Crystal; Symmetry; System; Functional; Result; observed
Cr5Ge; R-3m, No. 166; -; r²SCAN; "mass density 6.20 g/cc; energy relative to competing phases 59 meV per atom; E_coh per atom 3.50 eV per atom; total DOS at the Fermi energy 0.11 per eV per atom"; -
Pt3PdMn4; I4/mmm, No. 139; -; r²SCAN; "mass density 12.89 g/cc; energy relative to competing phases -2 meV per atom; E_coh per atom 4.97 eV per atom; total DOS at the Fermi energy 0.08 per eV per atom"; -
VTi2Sc5NaN9; P3m1, No. 156; -; r²SCAN; "mass density 4.44 g/cc; energy relative to competing phases 20 meV per atom; E_coh per atom 6.19 eV per atom; total DOS at the Fermi energy 0.07 per eV per atom"; -
Th3SeS2; Immm; -; r²SCAN; "mass density 9.53 g/cc; energy relative to competing phases 10 meV per atom; E_coh per atom 6.30 eV per atom; total DOS at the Fermi energy 0.64 per eV per atom"; -
Ga2Co2Gd; I4/mmm, No. 139; -; r²SCAN; "mass density 8.46 g/cc; energy relative to competing phases 122 meV per atom; E_coh per atom 4.15 eV per atom; total DOS at the Fermi energy 0.51 per eV per atom"; -
half-Heusler MnLiAs; -; -; r²SCAN+rVV10; "mass density 4.26 g/cc; energy relative to competing phases 52 meV per atom; E_coh per atom 3.36 eV per atom"; MnLiAs (LiMnP type, P4/nmm): density = 4.02 g/cm³ (measured density)
In2Fe4NaSbO12; Pmma, No. 51; -; r²SCAN+U; mass density 5.59 g/cc; -
AgScTe3; Cmcm; no spin; r²SCAN+rVV10; "mass density 5.75 g/cc; E_coh per atom 3.61 eV per atom; total DOS at the Fermi energy 0.145 per eV per atom"; -
sulfur difluoride; P42/mnm, No. 136; -; r²SCAN+rVV10; "mass density 1.90 g/cc; energy relative to competing phases 925 meV per atom; E_coh per atom 2.22 eV per atom"; -
Au4RbCs3; P-3m1, No. 164; -; r²SCAN; "mass density 5.71 g/cc; energy relative to competing phases 83 meV per atom; E_coh per atom 2.33 eV per atom"; -
VZrTbO6; Pc, No. 7; -; r²SCAN; "mass density 6.21 g/cc; energy relative to competing phases 33 meV per atom"; -
CuPt4Sb3; Ibam, No. 72; -; r²SCAN+rVV10; "mass density 13.59 g/cc; energy relative to competing phases 131 meV per atom; E_coh per atom 4.86 eV per atom; total DOS at the Fermi energy 0.35 per eV per atom"; -